Simulation summary

At the r2SCAN level, CaPt4Si4 (I422) shows a density of 9.68 g/cc, an energy relative to competing phases of 18 meV atom⁻¹, a cohesive energy of the solid of 5.68 eV/atom and a total density of states (TDOS) at E_F of 0.16 per eV per atom.

According to r2SCAN, LaPtP (I41md) has a density of 9.52 g/cc, an energy relative to competing phases of -86 meV atom⁻¹, a cohesive energy of the solid of 5.88 eV/atom and a total density of states (TDOS) at E_F of 0.41 per eV per atom.

At the r2SCAN level, PdBeAs (F-43m, No. 216) shows a density of 7.37 g/cc, an energy relative to competing phases of 248 meV atom⁻¹, a cohesive energy of the solid of 3.78 eV/atom and a total density of states (TDOS) at E_F of 0.34 per eV per atom.

At the r2SCAN level, YBe3Al2 (Cmmm) shows a density of 3.31 g/cc, an energy relative to competing phases of 133 meV atom⁻¹, a cohesive energy of the solid of 3.99 eV/atom and a total density of states (TDOS) at E_F of 0.42 per eV per atom.

At the r²SCAN+rVV10 level, SrZnSnSe4 (I222, No. 23) shows a density of 5.06 g/cc and a cohesive energy of the solid of 3.63 eV/atom. Experiment gives SrZnSnSe4 (orthorhombic) a density of 5.009 g/cm³ (X-ray density).

According to rev-vdW-DF2, CsHI2 (I4/mcm, No. 140) has a density of 3.95 g/cc and an energy relative to competing phases of 40 meV atom⁻¹.

At the r2SCAN level, Rb4SnSi2Te6 (C2, No. 5) shows a density of 4.19 g/cc, an energy relative to competing phases of 8 meV atom⁻¹ and a cohesive energy of the solid of 3.01 eV/atom.

At the r²SCAN+rVV10 level, MgSnN2 (Pmc21) shows a density of 5.15 g/cc and a cohesive energy of the solid of 4.27 eV/atom.

At the PBEsol level, LiRh2Pb (Fm-3m, No. 225) shows a density of 11.51 g/cc and a total density of states (TDOS) at E_F of 0.35 per eV per atom.

At the r2SCAN level, K2SbO(PO4) (P4/nmm) shows a density of 3.39 g/cc, an energy relative to competing phases of 66 meV atom⁻¹ and a cohesive energy of the solid of 4.52 eV/atom.

According to r²SCAN+rVV10, RbTlCrO4 (Pnma) has a density of 5.53 g/cc, an energy relative to competing phases of 1 meV atom⁻¹ and a cohesive energy of the solid of 4.49 eV/atom.

According to r2SCAN, SrVO3F (Pnma) has a density of 4.22 g/cc, an energy relative to competing phases of -4 meV atom⁻¹ and a cohesive energy of the solid of 5.82 eV/atom.

At the r2SCAN level, Sm3Ga5HfO14 (P1, No. 1) shows a density of 7.01 g/cc and an energy relative to competing phases of 157 meV atom⁻¹.

According to r2SCAN, ThMn2Fe3 (P6mm, No. 183) has a density of 8.83 g/cc, an energy relative to competing phases of 75 meV atom⁻¹, a cohesive energy of the solid of 4.34 eV/atom and a total density of states (TDOS) at E_F of 0.95 per eV per atom.

According to r2SCAN, CaPd3C (Pm-3m, No. 221) has a density of 8.06 g/cc, an energy relative to competing phases of 255 meV atom⁻¹, a cohesive energy of the solid of 4.60 eV/atom and a total density of states (TDOS) at E_F of 0.75 per eV per atom.

According to r2SCAN, Sr3ZnSb2O9 (P-3m1, No. 164) has a density of 6.18 g/cc, an energy relative to competing phases of 21 meV atom⁻¹ and a cohesive energy of the solid of 4.82 eV/atom.

According to r2SCAN, Rb3Ga5Al4 (I-4m2) has a density of 3.88 g/cc, an energy relative to competing phases of 13 meV atom⁻¹ and a cohesive energy of the solid of 2.70 eV/atom.

At the r²SCAN+rVV10 level, Cs6LiPb8 (R-3, No. 148) shows a density of 5.75 g/cc, a cohesive energy of the solid of 2.40 eV/atom and a total density of states (TDOS) at E_F of 0.518 per eV per atom.

At the optB86b-vdW level, SnGeF4 (P2_1, No. 4) shows a density of 4.47 g/cc and an energy relative to competing phases of 0 meV atom⁻¹.

At the r2SCAN level, MgZn5O6 (Cm, No. 8) shows a density of 5.25 g/cc, an energy relative to competing phases of 27 meV atom⁻¹ and a cohesive energy of the solid of 4.01 eV/atom.

At the r2SCAN level, BaPb2F6 (P-3m1) shows a density of 6.78 g/cc, an energy relative to competing phases of 6 meV atom⁻¹ and a cohesive energy of the solid of 4.53 eV/atom.

At the r2SCAN level, MgSc6S8 (R3m) shows a density of 3.24 g/cc, an energy relative to competing phases of 20 meV atom⁻¹, a cohesive energy of the solid of 5.41 eV/atom and a total density of states (TDOS) at E_F of 0.29 per eV per atom.

At the r2SCAN level, chlorargyrite (silver chloride) shows a density of 5.58 g/cc, an energy relative to competing phases of -65 meV atom⁻¹ and a cohesive energy of the solid of 2.73 eV/atom. In the lab, AgCl (Fm-3m) shows a density of 5.56 g/cm³ (cerargyrite, given as specific gravity) and a cohesive energy of 127 kcal/mol, or 2.75 eV per atom.

At the r2SCAN level, AuSb (Fm-3m, No. 225) shows a density of 11.42 g/cc, an energy relative to competing phases of 25 meV atom⁻¹ and a total density of states (TDOS) at E_F of 0.46 per eV per atom.